DFT results

MgHg<sub>2</sub>Se<sub>3</sub> (space group Imm2, orthorhombic) was studied in EV93, where its hole conductivity effective mass (directional harmonic mean) equals 0.210 m0.
AgCoCl3 (space group Cmc21) was studied in rVV10 (remark: not the ground state), where its hole conductivity effective mass (directional harmonic mean) equals 2.708 m0 and its largest atomic spin magnetic moment equals 2.421 μB.
Rb2NaLiTe2 (space group P-4m2) was studied in PBEsol (remark: doubtful), where its hole conductivity effective mass (directional harmonic mean) equals 0.860 m0.
Sr<sub>3</sub>TaNbO<sub>8</sub> (space group R3m, rhombohedral) was studied in r2SCAN (remark: doubtful), where its hole conductivity effective mass (directional harmonic mean) equals 2.253 m0.
Within r2SCAN, Pb2Ge8Se3STe6 (space group Cm) is found to have a hole conductivity effective mass (directional harmonic mean) of 0.301 m0 and a mixing energy relative to PbGe<sub>4</sub>S<sub>2</sub>Te<sub>3</sub> and PbGe<sub>4</sub>Se<sub>2</sub>Te<sub>3</sub> in the Cm structure of 0.754 meV per atom.
Within TASK, NaCdPS<sub>4</sub> (space group I-4, tetragonal) is found to have a hole conductivity effective mass (directional harmonic mean) of 1.828 m0.
Within rVV10, a nanosheet of PbAt<sub>2</sub> (space group P6<sub>3</sub>mc, hexagonal) (layer number N = 1) is found to have a hole conductivity effective mass (directional harmonic mean) of 1.036 m0.
spinel Mg<sub>2</sub>GeO<sub>4</sub> was studied in LDA, where its hole conductivity effective mass (directional harmonic mean) equals 0.898 m0.